crystal, space group, method, work function [eV]
(0001)-oriented LaLuO2 surface, R-3m, DFT (r2SCAN), 3.14